First-principles data

Compound, System, Functional, Remark, "Solute binding energy relative to a substitutional site in bulk Mo, negative if bound [eV]"
Si at the bcc-Mo Σ17 (530)[001] symmetric tilt grain boundary, "substituting for Mo 2.6 Å from the boundary plane, one solute atom per 0.87 nm²", r2SCAN, this method missed its lab check, -0.32